Computed values

| Compound | Case | Method | Remark | Trap energy ET − EV for the +1/0 transition, with respect to the a-Si3N4 valence band [eV] |
|---|---|---|---|---|
| interstitial hydrogen near the interface between amorphous Al2O3 and the underlying amorphous Si3N4 | host a-Si3N4, depth from interface 2: 2.3 Å, bonded neighbors: 1 N at q = +1, 1 Al and 1 Si at q = -1 | TASK | one site in one model; a metastable level in HSE06; the H stays a proton, with its electrons on the stack's own atoms; the same calculation in HSE06 missed its lab check | 3.42 |